DFT results

compound & space group & theory & bulk elastic modulus [GPa] \\
\hline
LuSbO$_4$ & I4$_1$md, No. 109 & DFT (r2SCAN) & 176 \\
TlAs & P2$_1$/c, No. 14 & r²SCAN+rVV10 & 27 \\
EuRe$_2$ & P6$_3$/mmc, No. 194 & DFT (r2SCAN) & 186 \\
Na$_2$PdP & R3m, No. 160 & DFT (r2SCAN) & 39 \\